Simulation summary

compound; system; method; remark; result
Ta at the hcp Ru Σ7(0001) twist boundary; replacing Ru, 0.75 solute atoms per nm²; PBEsol + Landauer transport; "the same calculation in r2SCAN missed its lab check on pure metals' clean boundaries; may not be converged"; "excess specific resistance relative to the clean boundary 0.010 fΩ m²; area-normalized resistance 0.635 fΩ m²; average reflection probability R 51.6 %; Landauer G/A 0.8119 ×10¹⁵ S/m²"
Ru at the Σ5 (210)[001] symmetric tilt grain boundary in fcc Rh; substituting for Rh, 3.1 solute atoms per nm²; PBEsol + Landauer transport; "the same calculation in r2SCAN missed its lab check on pure metals' clean boundaries; may not be converged"; "excess specific resistance relative to the clean boundary 0.067 fΩ m²; area-normalized resistance 0.385 fΩ m²; average reflection probability R 47.4 %; Landauer G/A 1.232 ×10¹⁵ S/m²"
Si substituting for Ni at the Σ3 (111)[1-10] symmetric tilt grain boundary in CsCl-type NiAl; 1.76 solute atoms/nm²; r²SCAN + Landauer transport; "this method missed its lab check on pure metals' clean boundaries; may not be converged"; "excess specific resistance relative to the clean boundary 0.146 fΩ m²; area-normalized resistance 0.846 fΩ m²; average reflection probability R 47.7 %; Landauer G/A 0.5644 ×10¹⁵ S/m²"
F at the Σ9 (221)[1-10] symmetric tilt grain boundary in bcc Mo; interstitial, 1.12 solute atoms per nm²; LAK + Landauer transport; "the same calculation in r2SCAN missed its lab check on pure metals' clean boundaries; may not be converged"; "excess specific resistance relative to the clean boundary -0.016 fΩ m²; area-normalized resistance 0.928 fΩ m²; average reflection probability R 51.7 %; Landauer G/A 0.5565 ×10¹⁵ S/m²"
B-for-Si substitution at the (110) twin boundary of MnP-structure NiSi; 1.47 solute atoms/nm²; r²SCAN + Landauer transport; "this method missed its lab check on pure metals' clean boundaries; may not be converged"; "excess specific resistance relative to the clean boundary 0.020 fΩ m²; area-normalized resistance 1.19 fΩ m²; average reflection probability R 41.8 %; Landauer G/A 0.3523 ×10¹⁵ S/m²"
F at the Σ3 (111)[1-10] symmetric tilt grain boundary (coherent twin) in fcc Cu; substituting for Cu, 1.51 solute atoms per nm²; r²SCAN + Landauer transport; "this method missed its lab check on pure metals' clean boundaries; the solute hardly binds there; the solute's site lies off the boundary plane; may not be converged"; "excess specific resistance relative to the clean boundary 0.158 fΩ m²; area-normalized resistance 0.183 fΩ m²; average reflection probability R 17.0 %; Landauer G/A 0.9263 ×10¹⁵ S/m²"
C_i at the 52.2° Σ75 (3 -4 0)/(2 -11 10) asymmetric GB in RuAl (CsCl type); site 65 of 125, sorted from most to least stable with an ML potential, 0.75 solute atoms nm⁻²; LAK + Landauer transport; the same calculation in r2SCAN missed its lab check on pure metals' clean boundaries; "excess specific resistance relative to the clean boundary 0.099 fΩ m²; area-normalized resistance 1.51 fΩ m²; R̄ (incident from (3 -4 0) grain) 67.1 %; R̄ (incident from (2 -11 10) grain) 67.3 %; Landauer G/A 0.4446 ×10¹⁵ S/m²"
B on Si sites of the (113) twin boundary in the C54 polymorph of TiSi2; coverage of 2.79 solute atoms per nm², with c the longest axis and a the shortest; r²SCAN + Landauer transport; "this method missed its lab check on pure metals' clean boundaries; may not be converged"; "excess specific resistance relative to the clean boundary 0.090 fΩ m²; area-normalized resistance 1.76 fΩ m²; average reflection probability R 51.3 %; Landauer G/A 0.2922 ×10¹⁵ S/m²"
S at the asymmetric 61.9° grain boundary (1 -5 5)/(-7 -1 1) (Σ17) in fluorite CoSi2; lowest configuration found in the search, areal density 3.96 solute atoms/nm²; LAK + Landauer transport; "the same calculation in r2SCAN missed its lab check on pure metals' clean boundaries; the solute changed the boundary's structure; may not be converged"; "excess specific resistance relative to the clean boundary -0.11 fΩ m²; area-normalized resistance 2.98 fΩ m²; R̄ (incident from (1 -5 5) grain) 70.4 %; R̄ (incident from (-7 -1 1) grain) 70.0 %; Landauer G/A 0.2355 ×10¹⁵ S/m²"
Σ5 (210) symmetric tilt grain boundary about the [001] axis in L12 Al3Sc, with Mo substituting for Al; 2.68 solute atoms/nm²; PBEsol + Landauer transport; "the same calculation in r2SCAN missed its lab check on pure metals' clean boundaries; may not be converged"; "excess specific resistance relative to the clean boundary 1.22 fΩ m²; area-normalized resistance 2.70 fΩ m²; average reflection probability R 60.9 %; Landauer G/A 0.2260 ×10¹⁵ S/m²"
Zn-decorated Σ5 (210)[001] symmetric tilt GB in face-centred cubic Ir; replacing Ir, 6.05 solute atoms per nm²; LAK + Landauer transport; "the same calculation in r2SCAN missed its lab check on pure metals' clean boundaries; may not be converged"; "excess specific resistance relative to the clean boundary 0.599 fΩ m²; area-normalized resistance 1.08 fΩ m²; average reflection probability R 68.6 %; Landauer G/A 0.6333 ×10¹⁵ S/m²"
interstitial H at the (112)[1-10] symmetric tilt grain boundary in C11b MoSi2; 1.22 solute atoms/nm²; r²SCAN + Landauer transport; "this method missed its lab check on pure metals' clean boundaries; may not be converged; sensitive to the cell, as the crystal has few channels"; "excess specific resistance relative to the clean boundary -3.6 fΩ m²; area-normalized resistance 11.3 fΩ m²; average reflection probability R 59.5 %; Landauer G/A 0.05268 ×10¹⁵ S/m²"